Computed values

| formula | space group | case | functional | remark | result |
|---|---|---|---|---|---|
| reaction AlH3(N(CH3)3)* → AlH3* + N(CH3)3* on Al-terminated Al3Ti(110) precovered with 3.6 N(CH3)2 per nm² | - | surface cell area 1.4 nm² | harmonic transition-state theory on RPBE//rev-vdW-DF2 | getting through the layer probably has a higher barrier; no saddle, as the path falls straight to the products; may be too fast, as any rise to the separated fragments isn't counted | log10(reaction probability per collision from the gas) at 300 °C, site blocking by the layer ignored -11.9 |
| clean (100) facet of TiN | - | ordered monolayer of the alcohol C8H18O (R-OH → RO* + ½ H2, R = octyl), 3.2 × 10¹⁴ molecules/cm², 2 per cell | BEEF-vdW on rev-vdW-DF2 geometries | this kind of calculation missed its lab check; such changes were mostly too negative | Φ_coated − Φ_uncoated 0.44 eV |
| amorphous In-Ga-Zn-O (In:Ga:Zn = 4:1:1) | - | O atom (bonded to 4 In at 2.14 to 2.25 Å), quenched, defect-free, sample ID 6 | HSE06 on r²SCAN geometries | such values missed their lab check; a learned potential made the glass | C_Q (e²qQ/h) of ¹⁷O 1.80 MHz |
| adsorbed SiH3N(CH3)2 on Si-terminated TaSi2(10-12) carrying 6.5 pre-adsorbed I per nm² | - | surface cell area 1.53 nm² | RPBE//rev-vdW-DF2 | the same calculation in rev-vdW-DF2 missed its lab check on clean surfaces; the surface itself rearranges; an adsorbed state may be short-lived; it may split as it lands; the search may have missed a lower arrangement of the layer; it binds differently on the clean surface | coverage-induced change in adsorption energy from the clean surface (positive if weaker) 0.71 eV |
| amorphous GaZnO_x (Ga/Zn = 1/2) | - | Ga atom (bonded to 4 O; 3.21 Å from the defect) at an O vacancy (charge +2; the missing O was bonded to 1 Ga and 2 Zn; nearest metals Zn at 2.0 Å, Ga at 2.0 Å, Zn at 2.2 Å, Ga at 3.2 Å and Zn at 3.2 Å) | HSE06 on r²SCAN geometries | such values missed their lab check; a learned potential made the glass; includes a lasting rearrangement of the glass | quadrupole interaction constant C_Q of the ⁷¹Ga nucleus 16.9 MHz |
| Si–H bond-breaking reaction of silicon with HF in aqueous media (cluster model: Si(SiH3)3–H) | - | 6 added explicit waters, c(etchant) = 1 mol/L, along the associative path | r²SCAN-D4/SMD//B3LYP-D4 | this method missed its lab check; in ωB97M-V/SMD it lies below a neighboring minimum, so is no barrier from that side | G(TS1) − ΣG(isolated reactants) at 25 °C (Si–F bond formation and 2 H transfers) 72.2 kJ mol⁻¹ |
| reaction HI* → H* + I* on Rh(111) precovered with 1.9 (MeCp) per nm² | - | surface cell area 1.57 nm² | harmonic transition-state theory on RPBE//rev-vdW-DF2 | the saddle is mainly another motion than the bond's breaking | log10 of the site-normalized backward rate constant in s⁻¹ at unit coverages, 300 °C -3.8 |
| gaseous V(OMe)4 | - | name: tetramethoxovanadium | binary-encounter-Bethe (BEB) theory on G0W0 levels//ωB97X-D3(BJ) | not checked against measurements | total electron-impact ionization cross section at 10 eV 0.0775 Å²; total electron-impact ionization cross section at 12 eV 0.816 Å²; total electron-impact ionization cross section at 15 eV 2.73 Å²; total electron-impact ionization cross section at 20 eV 7.58 Å²; total electron-impact ionization cross section at 30 eV 14.8 Å²; total electron-impact ionization cross section at 50 eV 21.4 Å² |
| antiparallel bilayer of GaSe-type InS in AbbA CbbC stacking | - | site order: bottom to top, uppercase = anion | DFT (LDA) | not checked against measurements | theoretical bandgap 1.37 eV |
| one Si atom on a suspended h-BN monolayer with a N-centred tetravacancy (the N and its three nearest neighbours removed) | - | - | rev-vdW-DF2 on r²SCAN+rVV10 geometries | barely checked against measurements | binding energy at the most stable site (relative to the free atom, positive if bound) 7.83 eV; deepest-site energy referenced to an adatom on the defect-free sheet -7.06 eV |
| amorphous In-Ga-Zn-O (In:Ga:Zn = 2:1:3) | - | In atom (bonded to 6 O; 3.86 Å from the defect) at an O vacancy holding one H (charge -1; as H on metal; the missing O was bonded to 2 In and 2 Zn; nearest metals Zn at 1.8 Å, Zn at 1.9 Å, In at 2.4 Å, In at 3.1 Å and Zn at 3.5 Å) | HSE06 on r²SCAN geometries | such values missed their lab check, which had only other elements; a learned potential made the glass; the structure isn't a minimum in HSE06; it may ionize in a larger cell; metals trap two of the electrons, and in HSE06 such forms are almost never as stable as charge +1; the sign means little, as η is near 1 | ¹¹⁵In nuclear quadrupole coupling constant (C_Q) 175 MHz |
| lone Y ad-atom on Co(0001) | - | - | transition-state theory on r²SCAN+rVV10 with RPBE's prefactor | this method missed its lab check on barriers; only a scale, as the barrier is under 3 kT | hop frequency per pathway in the easiest direction at 25 °C 6.5e+11 s⁻¹; hop frequency per pathway in the easiest direction at 100 °C 7.5e+11 s⁻¹; hop frequency per pathway in the easiest direction at 250 °C 8.9e+11 s⁻¹; hop frequency per pathway in the easiest direction at 400 °C 9.8e+11 s⁻¹ |
| surface-hydroxylated m-ZrO2(-111) (4.5 OH_br/nm²) | - | surface Zr atom (bonded to 2 H and 6 O; 1.7 Å below the adsorbate-free surface's top heavy atom) beside intact adsorbed SiH3(NiPr2), surface coverage 0.75 nm⁻² | HSE06 ΔSCF on r²SCAN+rVV10 geometries | its lab check passed, but had no case like this; a bond of the surface opens; less sure for a transition metal in a compound | Zr 3d5/2 binding energy shift relative to the substrate peak -0.51 eV |
| alpha-Al2O3 | R-3c | C on O's site next to Ga on Al's site, charge -1, spin 1/2, about C1 symmetry, nucleus: O with 4 Al at 1.86 to 1.96 Å, 2.7 Å from the atom with the most spin, mean of 2 alike | hybrid DFT (HSE06) | - | isotropic part of the ¹⁷O hyperfine tensor -30.5 MHz; uniaxial hyperfine constant b of the oxygen-17 nucleus (A∥ = a + 2b) -5.97 MHz; ¹⁷O quadrupolar coupling constant CQ 2.33 MHz; asymmetry parameter η 0.45; Voronoi spin population of the atom 0.041 electrons; l = 0 projected spin population in the atom's PAW sphere 0.004 electrons |
| cubic Y2O3 | - | substitutional germanium impurity at the yttrium site neighboring a substitutional germanium impurity at the yttrium site, charge 0, on the Y site with 6 O at 2.25 to 2.33 Å and the Y site with 6 O at 2.28 Å, atom: Ge with 3 O at 1.91 to 2.04 Å, part of the defect | r²SCAN ΔSCF | such values missed their lab check | Ge 2p binding energy minus that of germanium substituting for yttrium in charge state +1 -1.76 eV; Ge 2p BE shift due to initial-state effects, relative to the Ge-on-Y defect at q = +1 -1.64 eV; final-state relaxation contribution to the Ge 2p BE shift (reference: Ge on the Y sublattice at charge +1) -0.12 eV |
| clean InP(110) surface | - | reaction In(CH3)3(g) → In(CH3)2* + CH3* (dissociative adsorption; In(CH3)2 goes to the P atom and CH3 to the In atom) at two bonded surface atoms (bare In and bare P), 1.47 nm² supercell | HSE06-D3(BJ)//r²SCAN+rVV10 | not checked against measurements | energy change on reactant adsorption (adsorbed minus separated) -1.51 eV |
| zinc blende BN | - | substitutional iridium impurity at the boron site | DD-RSH-CAM | - | nearest-neighbour Ir–N distance, charge state +2 1.82 Å; off-center displacement of Ir (charge state +2) 0.02 Å; nearest-neighbour Ir–N distance, charge state +1 1.85 Å; off-center displacement of Ir (charge state +1) 0.09 Å; nearest-neighbour Ir–N distance, charge state 0 1.88 Å; off-center displacement of Ir (charge state 0) 0.00 Å |
| hydroxylated (-111) surface of monoclinic HfO2 with 2.3 terminal and 2.3 bridging OH groups per nm² | - | surface Hf atom (bonded to 6 O, and to Br of the adsorbate; 1.6 Å below the adsorbate-free surface's top heavy atom; one of 3 alike) beside reacted SiBr4 (split into Br3Si (on Hf and O) and Br (on Hf)), surface coverage 0.76 nm⁻² | r²SCAN+rVV10 | other products may be lower | distance from Hf to its nearest bonded O neighbour 1.98 Å; longest Hf–O bond 2.37 Å; r(Hf_surf–Br_ads) 2.86 Å |
| CH3C(CH2)O* + O* → CH3C(CH)O* + OH* step on the (110) surface of W | - | - | optB88-vdW//rev-vdW-DF2 | the same calculation in rev-vdW-DF2 missed its lab check | barrier height from the separately adsorbed reactants 1.35 eV |
| pristine copper (100) substrate | - | C atom (in C2H5; bonded to 2 H and C, and to 2 Cu of the surface) of the adsorbed product of the step ZnEt2 → ZnEt* + Et*, surface coverage 0.99 nm⁻² | r²SCAN ΔSCF on r²SCAN+rVV10 geometries | not checked against measurements; the product may have lower forms | C 1s core-level shift vs. C bonded to 3 H and C in gaseous DEZ (adsorbate-free surface work function added) -2.38 eV; initial-state part of the C 1s shift (relative to C bonded to 3 H and C in gaseous ZnEt2, after adding the adsorbate-free surface's work function) 1.21 eV; final-state (screening) part of the C 1s shift (relative to C bonded to 3 H and C in gaseous ZnEt2, after adding the adsorbate-free surface's work function) -3.59 eV |
| pristine titanium (0001) substrate | - | surface Ti atom (bonded to 9 Ti, and to Co of the adsorbate; level with the adsorbate-free surface's top heavy atom) beside the adsorbed product of the step CoCp(CO)2 → Co(C5H5)(CO)* + CO*, surface coverage 0.84 nm⁻² | PBEsol ΔSCF on r²SCAN+rVV10 geometries | its lab check passed, but had no case like this; the product may have lower forms | BE(Ti 2p3/2) relative to the Fermi edge with single-line experimental calibration 453.67 eV; Ti 2p3/2 binding energy shift relative to the substrate peak -0.07 eV |
| O vacancy near the interfaces of ZrO2 over SiO2 on Si(001) | - | in amorphous ZrO2, 4.7 Å away from interface 3, which is the second interface between SiO2 and ZrO2, with 3 bonds to Zr | HISS | one site in one model; one charge is only metastable; the glass itself may hold the carrier; not converged with the cell's size; the same calculation in HSE06 missed its lab check | Et − Ev (0/-1), Si 1.53 eV |
| α-cristobalite SiO2(101) with 4.9 single silanols per nm² | - | loss peak (mostly the O-H stretch of weakly hydrogen-bonded OH bonded to Si; the higher in wavenumber of 2 such) in the infrared difference spectrum (after less before, reacting groups only, field normal to the surface, 20 cm-1 line width) of the step O-H* + HfCp2Me2 → O-Hf(C5H5)2Me* + CH4, 1.6 nm² cell | r²SCAN+rVV10 | not checked against measurements; the product may have lower forms | magnitude of the negative IR difference peak per cell, as the intensity of one line of equal height 8.4 km/mol |
| zinc blende GaAs | - | missing gallium atom neighboring a substitutional silicon impurity at the arsenic site, charge -1, spin 1/2, about Cs symmetry, nucleus: As with 4 Ga at 2.45 to 2.47 Å, 4.0 Å from the atom with the most spin | hybrid DFT (HSE06) | this charge is never the stable one | CQ(⁷⁵As) 15.1 MHz; asymmetry parameter η 0.05; Voronoi spin population of the atom 0.039 electrons; l = 0 projected spin population in the atom's PAW sphere 0.002 electrons; integrated p spin density inside the atomic PAW sphere 0.021 electrons |